Simulation summary

FrCmTe4 (P4/nbm, No. 125) | r2SCAN+rVV10 | dNN(Te–Te): 2.80 Å | nearest-neighbour distance d(Cm–Te): 3.24 Å | shortest Fr–Te distance: 3.98 Å
Cl5Cs2MgTl (Immm, No. 71) | r2SCAN+rVV10 | mean Cs Bader volume: 37.3 Å3 | mean Tl Bader volume: 34.3 Å3 | mean Mg Bader volume: 5.4 Å3 | mean Cl Bader volume: 31.9 Å3